Nb2O5 (diniobium pentoxide) (space group P2_1/m), +1.2% [100] uniaxial strain / optB88-vdW / calculated band gap: 2.68 eV [measured: unstrained Nb2O5 (phase not stated): band gap 3.4 eV (approximate)]
antifluorite dilithium sulfide, +3.6% equibiaxial strain in (110), other strain components zero / PBE0@PBE / calculated band gap: 4.95 eV